At the GGA-PBE level, monoclinic YSc<sub>4</sub>N<sub>5</sub> in C2/m (-1.5% (010) biaxial strain) shows a total energy per atom referenced to zero strain of 7.753 meV per atom and a mean in-plane stress σ<sub>∥</sub> (positive = tensile) of -6.748 GPa. At the PET-OMAD-S (machine-learned potential) level, YScAlN3 in Imm2 (-1.2% uniaxial strain along [001]) shows a total energy per atom referenced to zero strain of 1.972 meV per atom and a uniaxial normal stress (compression negative) of -4.701 GPa. At the GGA-PBEsol level, BaTiO3 in Amm2 (+1.5% biaxial strain in the (010) plane) shows a total energy per atom referenced to zero strain of 5.234 meV per atom and a mean in-plane stress σ<sub>∥</sub> (positive = tensile) of 4.583 GPa. According to CHGNet 0.3.0 (machine-learned potential), orthorhombic Co<sub>6</sub>GeSi<sub>5</sub> in Pmm2 (-2.25% strain along the [001] axis, no transverse cell relaxation) (remark: doubtful: it relaxed to a cell whose proportions differ from the given one's by over 8%) has a total energy per atom referenced to zero strain of 1.346 meV per atom and a uniaxial normal stress (compression negative) of -1.944 GPa. According to MACE-MPA-0 (machine-learned potential), Ni2GeSi in P21 (-1.2% biaxial strain in the (001) plane) has a total energy per atom referenced to zero strain of 1.934 meV per atom and a mean in-plane stress σ<sub>∥</sub> (positive = tensile) of -2.120 GPa. According to PW91, orthorhombic ordered Hf<sub>0.25</sub>Zr<sub>0.5</sub>Ti<sub>0.25</sub>O<sub>2</sub> in C222 (+1.2% (001) biaxial strain) has a total energy per atom referenced to zero strain of 2.144 meV per atom and a mean in-plane stress σ<sub>∥</sub> (positive = tensile) of 2.122 GPa. At the GGA-PBE level, a sheet of Hf3Se5Te (+1.2% biaxial strain in its plane) shows a total energy per atom referenced to zero strain of 2.631 meV per atom and a mean in-plane stress (σ<sub>xx</sub> + σ<sub>yy</sub>)/2 (negative in compression) of 0.883 N/m. At the rigid-ion Morse (force field) level, MgZnO2 in P3m1 (+2% biaxial strain in the (0001) plane) shows a total energy per atom referenced to zero strain of 3.550 meV per atom and a mean in-plane stress σ<sub>∥</sub> (positive = tensile) of 2.024 GPa. At the GGA-PBEsol level, monoclinic HgAlGaS<sub>4</sub> in P2 (shear strain of +1.5% between the [010] and [100] directions) shows a total energy per atom referenced to zero strain of 0.509 meV per atom and a shearing stress (τ) of 0.493 GPa. According to PET-OMat-S (machine-learned potential), alpha-quartz GeO<sub>2</sub> in P3<sub>2</sub>21 (+1.2% (0001) biaxial strain) has a total energy per atom referenced to zero strain of 0.851 meV per atom and a mean in-plane stress σ<sub>∥</sub> (positive = tensile) of 0.795 GPa. At the MACE-MPA-0+D3(BJ) (machine-learned potential) level, monoclinic Mg<sub>2</sub>ScGa<sub>3</sub>O<sub>8</sub> in Cm ((001)-plane biaxial strain: +1.5%, cell clamped out of plane) shows a total energy per atom referenced to zero strain of 5.209 meV per atom and a mean in-plane stress σ<sub>∥</sub> (positive = tensile) of 4.840 GPa. At the SevenNet-0 (machine-learned potential) level, trigonal W<sub>2</sub>MoCrN<sub>4</sub> in P3m1 (+1% (10-10) biaxial strain) shows a total energy per atom referenced to zero strain of 2.919 meV per atom and a mean in-plane stress σ<sub>∥</sub> (positive = tensile) of 4.973 GPa. According to PET-MAD-S 1.6+D3(BJ) (machine-learned potential), hexagonal Ti<sub>4</sub>AlN<sub>3</sub> in P6<sub>3</sub>/mmc (+3% [0001] uniaxial strain) has a total energy per atom referenced to zero strain of 9.353 meV per atom and a uniaxial normal stress (compression negative) of 8.957 GPa. At the SevenNet-0 (machine-learned potential) level, trigonal ordered Cd<sub>0.75</sub>Zn<sub>0.25</sub>Se<sub>0.5</sub>Te<sub>0.5</sub> in P3m1 (-4.5% strain along the [0001] axis, no transverse cell relaxation) shows a total energy per atom referenced to zero strain of 13.41 meV per atom and a uniaxial normal stress (compression negative) of -3.089 GPa. At the PET-OMAD-S+D3(BJ) (machine-learned potential) level, tetragonal BiTaO<sub>4</sub> in I4<sub>1</sub>/amd (-3% [001] uniaxial strain) shows a total energy per atom referenced to zero strain of 8.999 meV per atom and a uniaxial normal stress (compression negative) of -6.408 GPa. At the PET-MAD-S 1.6+D3(BJ) (machine-learned potential) level, tetragonal ordered ZnSe<sub>0.5</sub>Te<sub>0.5</sub> in P-4m2 (+2% strain along the [110] axis, no transverse cell relaxation) shows a total energy per atom referenced to zero strain of 2.264 meV per atom and a uniaxial normal stress (compression negative) of 1.475 GPa. At the PET-OMAD-S+D3(BJ) (machine-learned potential) level, 6H-SiC (+1.5% (0001) biaxial strain) shows a total energy per atom referenced to zero strain of 8.141 meV per atom and a mean in-plane stress σ<sub>∥</sub> (positive = tensile) of 8.298 GPa. According to GGA-PBEsol, trigonal Cd<sub>2</sub>OS in P3m1 (+1.2% (0001) biaxial strain) has a total energy per atom referenced to zero strain of 1.680 meV per atom and a mean in-plane stress σ<sub>∥</sub> (positive = tensile) of 1.149 GPa. According to DFT-LDA, WMoS2Te2 in P-6m2 (+1.6% biaxial strain in the (10-10) plane, other dimensions held) has a total energy per atom referenced to zero strain of 3.533 meV per atom and a mean in-plane stress σ<sub>∥</sub> (positive = tensile) of 1.948 GPa. At the MEAM (force field) level, L12 MnNi<sub>3</sub> (-0.5% (111) biaxial strain) shows a total energy per atom referenced to zero strain of 0.589 meV per atom and a mean in-plane stress σ<sub>∥</sub> (positive = tensile) of -1.692 GPa. According to PET-MAD-S 1.6 (machine-learned potential), HfTa2NbC4 in I4/mmm (+2.25% biaxial strain in the (110) plane, other dimensions held) has a total energy per atom referenced to zero strain of 20.88 meV per atom and a mean in-plane stress σ<sub>∥</sub> (positive = tensile) of 12.38 GPa. At the SevenNet-l3i5 (machine-learned potential) level, hexagonal Gd<sub>2</sub>O<sub>3</sub> in P-3m1 (-1% (0001) biaxial strain) shows a total energy per atom referenced to zero strain of 2.376 meV per atom and a mean in-plane stress σ<sub>∥</sub> (positive = tensile) of -2.672 GPa. At the GGA-PBEsol level, orthorhombic ordered Ba<sub>0.5</sub>Sr<sub>0.5</sub>TiO<sub>3</sub> in Imm2 (+2.4% strain along the [100] axis, no transverse cell relaxation) shows a total energy per atom referenced to zero strain of 5.589 meV per atom and a uniaxial normal stress (compression negative) of 6.022 GPa. At the rigid-ion Morse (force field) level, orthorhombic ordered Ge<sub>0.5</sub>Si<sub>0.5</sub>O<sub>2</sub> in Cmmm (-1% [001] uniaxial strain) shows a total energy per atom referenced to zero strain of 1.201 meV per atom and a uniaxial normal stress (compression negative) of -4.361 GPa.